Calculated properties

Task: estimate the PBEsol result for the gadolinium scandium silicide GdScSi (I4/mmm) (+4.5% biaxial strain parallel to (001)).
Answer: total magnetic moment per atom 2.62 μB per atom

Task: estimate the r2SCAN result for intermetallic Ir3Fe3Pd (Cmcm) (keeping the Ir3Fe3Ni lattice).
Answer: total magnetic moment per atom 0.00 μB per atom

Task: estimate the AM05 result for the iron gallium germanide Fe6GaGe2 (P-62m).
Answer: total magnetic moment per atom 1.38 μB per atom

Task: estimate the PBEsol result for intermetallic Ag3Ir2Co5 (P3m1).
Answer: total magnetic moment per atom 0.83 μB per atom